{"compound": "Mn substituting for Al at the Σ3 (111)[1-10] symmetric tilt grain boundary in CsCl-type NiAl", "system": "7.04 solute atoms per nm²", "method": "r2SCAN", "shortest Mn–Ni interatomic distance [Å]": 2.63, "shortest Mn–Al interatomic distance [Å]": 2.90, "Bader charge of the Mn solute [e]": 0.66, "additional expansion perpendicular to the boundary plane vs. the clean boundary [Å]": 0.03, "magnetic moment of the Mn impurity [μ_B]": 3.79}